Calculated properties

Within r²SCAN, MoPo2O7 (P21/c) is found to have a K$_{0}$ of 40 GPa.

Within r²SCAN+rVV10, tetragonal Cs$_{3}$Sr$_{2}$Ni$_{8}$Ge$_{8}$ (P4/mmm) is found to have an E$_{form}$ of -0.25 eV/atom.

monoclinic Sb$_{2}$Po$_{3}$ (C2/m) was studied in r²SCAN+D4, where its shear modulus equals 17 GPa and its Young's modulus (Y) equals 43 GPa.

tetragonal Cu$_{4}$Au$_{2}$Te (P4/nmm) was studied in r²SCAN, where its E$_{form}$ equals -0.02 eV/atom.

Within r²SCAN, the (21$\bar{3}$4) rhombohedral ScTi$_{6}$Ru$_{7}$ surface (R$\bar{3}$) is found to have a surface formation energy of 2.87 J/m².

orthorhombic disilicon dinitride oxide (Ima2) was studied in r²SCAN, where its net spin moment equals 0.00 μB/atom.

Within r²SCAN, monoclinic W$_{3}$Ni$_{4}$Pt$_{2}$ (P2$_{1}$/m) is found to have a shear modulus of 103 GPa and a Young's modulus (Y) of 277 GPa.

the (310) β-tantalum surface (P4$_{2}$/mnm) was studied in r²SCAN, where its work function equals 4.07 eV. In experiments on Ta (Im-3m), the work function is 4.2 eV (average value).

Within B3LYP, rhombohedral Pt$_{7}$RhO$_{15}$Cl (R3) is found to have an E$_{form}$ of -0.42 eV/atom.

triclinic Mn$_{40}$Fe$_{15}$B (P1) was studied in r²SCAN, where its net spin moment equals 0.05 μB/atom.

monoclinic K$_{10}$NaLa$_{9}$H$_{2}$O$_{18}$ (C2/m) was studied in HSE, where its calculated band gap with SOC equals 3.98 eV.

tetragonal Cu$_{16}$CdZn$_{7}$Si$_{7}$PoTe$_{32}$ (P$\bar{4}$2m) was studied in HSEsol, where its V/N equals 26.6 Å3/atom.

Within r²SCAN, hexagonal Zr$_{2}$SbN$_{2}$ (P6$_{3}$/mmc) is found to have a net spin moment of 0.00 μB/atom.

tetragonal TiNb$_{3}$O$_{4}$ (I4/mmm) was studied in r²SCAN, where its K$_{0}$ equals 252 GPa.

Within GGA-PBEsol, Sr2NiPdB2N2 (P-4m2) is found to have a calculated bandgap energy of 0.00 eV.

Within r²SCAN, tetragonal CoNi$_{2}$Se (P4/nmm) is found to have a K$_{0}$ of 50 GPa.

Within r²SCAN, the (312) surface of Sc2Os (I4/mcm) is found to have a surface formation energy of 1.64 J/m².

Within r²SCAN, hexagonal Ca$_{2}$Al$_{2}$Ge$_{2}$Te (P6$_{3}$mc) is found to have a K$_{0}$ of 55 GPa.

Within r²SCAN, trigonal Rb$_{2}$Nb$_{7}$O$_{18}$ (P$\bar{3}$m1) is found to have a V/N of 15.4 Å3/atom.

BiInTeO6 (P312) was studied in r²SCAN+rVV10, where its E$_{form}$ equals -1.46 eV/atom.

Within r²SCAN, the (010) surface of Ba2SrAs2 (P21/c) is found to have a surface formation energy of 0.47 J/m².

Cs2Zr9C6Bi2Te2 (R-3) was studied in r²SCAN (remark: the magnetic order is undecided), where its net spin moment equals 0.07 μB/atom.

Within r²SCAN+rVV10, rhombohedral LiPdF$_{6}$ (R$\bar{3}$) is found to have a K$_{0}$ of 36 GPa.

rhombohedral K$_{2}$Ti(OH)$_{6}$ (R$\bar{3}$) was studied in r²SCAN+rVV10, where its E$_{form}$ equals -1.75 eV/atom.